According to mTASK, orthorhombic CsH₂I [Pmmn] has a strong-absorption edge at α = 10 × 10⁴ cm⁻¹ of 8.073 eV, a reflectance R at λ = 589 nm of 3.945 %, a real part of the complex refractive index at 589 nm of 1.496, an extinction coefficient at 589 nm of 0.000, a real part of the complex refractive index at 193 nm of 1.675 and an extinction coefficient at 193 nm of 0.000.

At the r2SCAN level, a monoclinic SiGe₂N₄(010) slab [P2₁/m] (7.6-Å-thick slab) shows an IP of 6.1 eV.

At the AM05 level, a tetragonal TaRuRhGa(100) slab [I4̄m2] (8.2-Å-thick slab) shows an E_vac − E_F of 4.3 eV.

According to r²SCAN+rVV10, monoclinic Ba₂CuAsO [P2₁/m] has a m_h* (harmonic average over directions) of 0.420 m_e.